Computed values

CCSD(T)//ωB97X-D3(BJ) predicts that electron-induced dipolar dissociation (DD) of an isolated V(SH) molecule into V⁺ and [SH]⁻ (remark: not checked against measurements) has a thermochemical threshold at 0 K of 7.66 eV.
r2SCAN predicts that a Li-on-Si substitution in TaSi2 (tantalum disilicide) (P6_222) has a Bader charge on Li of 0.82 e, a μ(Li) of 0.0 μ_B, a relaxation volume ΔV_rel of 2.0 Å³, a nearest Li–Si separation of 2.51 Å and a nearest Li–Ta separation of 2.67 Å.
LDA predicts that Gd+Ta co-substituted Hf0.5Zr0.5O2 with the tetragonal P42/nmc structure (cation-site fractions: 6.25% Gd, 6.25% Ta) (fully relaxed, single Hf14Zr14Gd2Ta2O64 SQS) (remark: the same calculation in r2SCAN+rVV10 missed its lab check; linear only in small fields) has a direction-averaged clamped-strain static permittivity of 46.5, a minimum principal static dielectric constant (clamped, constant strain) of 23.3, a second-largest principal static permittivity at constant strain of 52.4 and a greatest principal value of the static relative permittivity tensor at zero strain change of 63.7.
r²SCAN+rVV10 gives a C atom (bonded to 3 H and C) of intact adsorbed Pt(MeCp)Me3 on pristine ruthenium (0001) substrate (0.99 nm⁻² coverage) (remark: partly dissociated, with a bond stretched by over 18%; at best metastable, as a reacted form is lower) a shortest C–H bond length of 1.09 Å, a maximum C–H bond length of 1.10 Å, a carbon–carbon bond length of 1.49 Å and a height above the topmost non-hydrogen atom of the adsorbate-free surface of 3.5 Å.
LDA on r²SCAN+rVV10 geometries gives a freestanding Hf0.5Zr0.5O2 membrane with (101) faces and 5 cation layers, derived from the tetragonal P42/nmc polymorph (cations ordered in alternating Hf and Zr planes, 1 H2O added to each face of the 45 Å² surface cell, Miller indices for a 3.6 × 3.6 × 5.2 Å cell) (remark: not checked against measurements) an E_rel w.r.t. monoclinic P21/c bulk and H2O(g) at 0 K of 288.4 meV per cation and a ΔE_bulk of the parent phase relative to the m-phase (P21/c) of 84.7 meV per cation.
HSE06 ΔSCF on r²SCAN+rVV10 geometries predicts that an O atom (in CO2; bonded to C, and to In of the surface) of reacted CO2 (turned into CHO3 (with OH from the slab, on In and Zn)) on amorphous InGaZnO4 with 6.9 OH groups/nm² (0.86 nm⁻² coverage) (remark: its lab check passed, but had no case like this; one small patch, and a learned potential made the glass; the surface is metastable, as it has a lower form; other products may be lower) has a binding energy Eb of the oxygen 1s level with respect to the vacuum level of the surface without adsorbates (calibrated to one measured line) of 537.07 eV and an O 1s core-level shift with respect to the substrate line of 2.53 eV.
HSE06//r²SCAN+rVV10 gives the removal of one surface atom as H2O(g) on initially bare bixbyite In2O3(111) surface at an adsorbed HBr coverage of 1.7 nm⁻² (A = 1.78 nm² per surface cell) (remark: not checked against measurements; an upper bound) a lowest removal energy found among the sites, with any ligands supplied by the surface of 2.33 eV.
ωB97M-V//ωB97X-D3(BJ) predicts that the gas-phase dissociation Ni(CO)3(NCMe) → Ni(CO)3 + MeCN (NCMe: acetonitrile) (remark: not checked against measurements) has a BDE(0 K) of 0.51 eV.